DFT results

crystal & space group & theory & result \\
\hline
Zr2ON2 & P1 & DFT (r2SCAN) & elastic tensor component C44 102 GPa; elastic tensor component C55 96.9 GPa; elastic tensor component C66 98.0 GPa; elastic tensor component C14 1.4 GPa; elastic tensor component C15 -0.2 GPa; elastic tensor component C16 -0.9 GPa \\
inverse Heusler Mn2CoSi & F-43m & DFT (r2SCAN) & reflectance dip wavelength 410 nm; R at the reflectance dip 50 % \\